Calculated properties

Compound & Space group & System & Theory & Remark & Result \\
\hline
intermetallic RhAu₈ & No. 139 & - & AM05 & - & density of states within about 0.4 eV of the Fermi energy 0.591 states/eV per atom \\
Zn7Al & P-6m2 & - & mTASK & - & density of states within about 0.4 eV of the Fermi energy 0.190 states/eV per atom \\
scandium gold selenide (Sc₄AuSe₃) & No. 13 & neutral selenium antisite on the scandium site (next to 1 Au and 5 Se), 32-atom supercell & DFT (r2SCAN) & - & density of states within about 0.4 eV of the Fermi energy 0.501 states/eV per atom \\
intermetallic HfNi₃Zn₂ & No. 164 & indium-on-zinc substitution (next to 3 Hf, 8 Ni and 3 Zn), 1/12 substitution & r²SCAN+rVV10 & - & density of states within about 0.4 eV of the Fermi energy 0.568 states/eV per atom \\
C₂Ge₅Si₅Sn₂ & No. 1 & neutral germanium antisite on the silicon site (site 3 of 5), 28-atom supercell & GFN1-xTB (tight binding) & - & density of states within about 0.4 eV of the Fermi energy 0.152 states/eV per atom \\
Hf7C2N5 & I4/mmm & - & AM05 & - & density of states within about 0.4 eV of the Fermi energy 0.246 states/eV per atom \\
Pt5Cu7 & P3m1 & - & DFT (r2SCAN) & - & density of states within about 0.4 eV of the Fermi energy 0.494 states/eV per atom \\
intermetallic PtCo₂CuAl₄ & No. 139 & - & DFT (r2SCAN) & - & density of states within about 0.4 eV of the Fermi energy 0.282 states/eV per atom; degree of spin polarisation around EF -11.64 %; highest spin moment of any atom 1.200 μB \\
CCoN₂ & No. 194 & neutral carbon vacancy defect, 32-atom supercell & DFT (r2SCAN) & - & density of states within about 0.4 eV of the Fermi energy 0.328 states/eV per atom \\
intermetallic SrAuZn₂Ga & No. 107 & neutral gold antisite on the zinc site, 25-atom supercell & DFT (r2SCAN) & - & density of states within about 0.4 eV of the Fermi energy 0.429 states/eV per atom \\
intermetallic CrCuAl₂ & No. 123 & - & hybrid DFT (HSE06) & - & density of states within about 0.4 eV of the Fermi energy 0.301 states/eV per atom; degree of spin polarisation around EF 10.37 %; highest spin moment of any atom 3.350 μB \\
niobium sulfide (NbS) & No. 164 & boron-on-sulfur substitution, 1/18 substitution & GFN1-xTB (tight binding) & - & density of states within about 0.4 eV of the Fermi energy 1.666 states/eV per atom \\
As₃Co₃NiS₅ & No. 146 & - & GAM & - & density of states within about 0.4 eV of the Fermi energy 0.540 states/eV per atom \\
scandium zirconium nitride (Sc₃Zr₅N₈) & No. 166 & oxygen-on-nitrogen substitution (next to 3 Sc and 3 Zr), 1/16 substitution & DFT (r2SCAN) & - & density of states within about 0.4 eV of the Fermi energy 0.278 states/eV per atom \\
scandium zinc aluminum germanide (Sc₃ZnAl₃Ge₂) & No. 157 & tin-on-germanium substitution, 1/6 substitution & hybrid DFT (HSE06) & - & density of states within about 0.4 eV of the Fermi energy 0.359 states/eV per atom \\
hafnium zirconium niobium nitride (Hf₂ZrNbN₄) & No. 25 & tantalum-on-niobium substitution, 1/4 substitution & BLYP & - & density of states within about 0.4 eV of the Fermi energy 0.331 states/eV per atom \\
C₅Si₇ & No. 6 & neutral silicon vacancy defect (site 7 of 7), 24-atom supercell & DFT (r2SCAN) & - & density of states within about 0.4 eV of the Fermi energy 0.142 states/eV per atom \\
RhPt4Pd7 & P-3m1 & Zn substituting for Pd (site 4 of 4), 14.3% Zn & LDA+SOC & - & density of states within about 0.4 eV of the Fermi energy 1.352 states/eV per atom \\
CuO₆SrTe & No. 149 & neutral tellurium self-interstitial, 27-atom supercell & DFT-PBEsol & - & density of states within about 0.4 eV of the Fermi energy 0.178 states/eV per atom; degree of spin polarisation around EF -74.62 %; total spin magnetic moment of the cell 3 μB; highest spin moment of any atom 0.700 μB \\
chromium silver selenide (Cr₂AgSe₄) & No. 141 & palladium-on-silver substitution, 1/4 substitution & DFT-PBEsol & - & density of states within about 0.4 eV of the Fermi energy 0.429 states/eV per atom; degree of spin polarisation around EF 53.15 %; total spin magnetic moment of the cell 20.64 μB; highest spin moment of any atom 2.796 μB \\
calcium gallium germanide (Ca₅GaGe₂) & No. 140 & tin-on-gallium substitution, 1/4 substitution & DFT (r2SCAN) & doubtful: the average over energy may be far from the value at the Fermi level itself, and can even change the other way & density of states within about 0.4 eV of the Fermi energy 0.538 states/eV per atom \\
BaRhIrSn2 & F222 & - & r²SCAN+SOC & - & density of states within about 0.4 eV of the Fermi energy 0.428 states/eV per atom \\
hafnium titanium aluminum carbide (Hf₂Ti₃Al₂C₃) & No. 160 & neutral titanium vacancy defect (site 1 of 3), 40-atom supercell & r²SCAN+SOC & - & density of states within about 0.4 eV of the Fermi energy 0.382 states/eV per atom \\
C11b PdTi₂ & - & vanadium-on-titanium substitution, V doping level: 25% & rev-vdW-DF2 & - & density of states within about 0.4 eV of the Fermi energy 1.060 states/eV per atom \\
intermetallic Pd₂AgSn₄ & No. 166 & antimony-on-tin substitution (10-fold site), 1/16 substitution & DFT (r2SCAN) & - & density of states within about 0.4 eV of the Fermi energy 0.366 states/eV per atom \\
AsIn₄N₂P & No. 156 & silicon-on-phosphorus substitution, 1/4 substitution & HISS & - & density of states within about 0.4 eV of the Fermi energy 0.101 states/eV per atom \\
CuAu-type NiPt & - & palladium-on-nickel substitution, 1/16 substitution & DFT-PBEsol & - & density of states within about 0.4 eV of the Fermi energy 1.507 states/eV per atom; degree of spin polarisation around EF -32.57 %; total spin magnetic moment of the cell 15.32 μB; highest spin moment of any atom 0.738 μB \\
LaAuGa2 & R-3m & - & hybrid DFT (HSE06) & - & density of states within about 0.4 eV of the Fermi energy 0.378 states/eV per atom \\
intermetallic Pt₂NiCu₉ & No. 164 & gallium-on-platinum substitution, 1/6 substitution & hybrid DFT (HSE06) & - & density of states within about 0.4 eV of the Fermi energy 0.218 states/eV per atom \\
HfSeTe & No. 12 & - & r²SCAN+D3(BJ) & doubtful: the average over energy may be far from the value at the Fermi level itself, and can even change the other way & density of states within about 0.4 eV of the Fermi energy 0.105 states/eV per atom \\
NiAs-type PtSn & - & titanium-on-platinum substitution, 1/16 substitution & DFT (r2SCAN) & - & density of states within about 0.4 eV of the Fermi energy 0.395 states/eV per atom \\
scandium telluride (Sc₃Te₄) & No. 65 & - & DFT (LDA) & - & density of states within about 0.4 eV of the Fermi energy 0.423 states/eV per atom \\